r2SCAN gives Sr2La4Ti5O18 (space group R-3) a net spin moment of 0.00 μB/atom.
r2SCAN gives intermetallic LiCu4Al (space group F-43m) a net spin moment of 0.00 μB/atom.
r2SCAN gives the barium iridium arsenide BaIrAs (space group P213) a net spin moment of 0.00 μB/atom.
r2SCAN predicts that the rubidium yttrium sulfide RbY3S4 (space group R-3m) has a net spin moment of 0.00 μB/atom.
r2SCAN predicts that the lithium niobium phosphide LiNb3P4 (space group R3m) has a net spin moment of 0.00 μB/atom.
r2SCAN gives intermetallic ScPtCd (space group I4mm) a net spin moment of 0.00 μB/atom.
r2SCAN predicts that the yttrium ruthenium telluride Y2Ru2Te (space group R-3m) has a net spin moment of 0.00 μB/atom.
r2SCAN+rVV10 gives Cd2LiSbI2 (space group I-4m2) a net spin moment of 0.00 μB/atom.
r2SCAN+rVV10 predicts that the barium magnesium nickel hydride BaMg2NiH8 (space group R-3m) has a net spin moment of 0.00 μB/atom.
PBEsol gives intermetallic ScRhPdPb (space group F-43m) a net spin moment of 0.00 μB/atom.
HSE06 gives MoNaO3F (space group Pnma) a net spin moment of 0.00 μB/atom.
PBEsol gives Li2Rh (space group P6/mmm) a net spin moment of 0.00 μB/atom.